r²SCAN predicts that a Zr2S3(010) slab (C2/m) (film 16.1 angstroms in thickness) has a surface energy of 0.75 J/m2.